DFT results

At the PBEsol level, Co₆NiTi₅ (Immm, No. 71) (remark: without LO-TO splitting) shows a highest phonon wavenumber at q = 0 (without LO–TO splitting) of 328 cm⁻¹.
According to WC, Ru₄Ti₃W (R3̄m, No. 166) has a density of electronic states g(E) within roughly 0.2 eV on either side of the Fermi level of 1.117 states/eV per atom.
At the PBEsol level, IrRu₄Sc₆ (Imm2, No. 44) shows a bulk modulus K of 133 GPa.
According to PBEsol, the neutral point defect V_Te (5-fold site) in BaCaTe₃Zn (Cmcm, No. 63) (36-atom cell, μi = μi(pure element)) has a formation energy E_f of 2.44 eV.